Computed values

molecular N<sub>2</sub> at an interstitial site in a-In-Zn-O (In:Zn atomic ratio 1:5) by DFT-HSE06 (remark: a learned potential made the glass; not checked against measurements; a lower hop is often missed; one hop doesn't show how mobile it is) → spread (1σ) over sites adjacent to voids in the lowest barrier for an elementary N<sub>2</sub> diffusion step at charge 0 0.48 eV